Simulation summary

compound	theory	remark	nearest-neighbour Bi–W distance in charge state -1 [Å]	q_Bader(Bi), charge state -1 [e]
Bi-for-Se substitution in a freestanding 2H-phase WSe2 monolayer	HSE	such sites, shapes and spins missed their lab check	2.83	0.06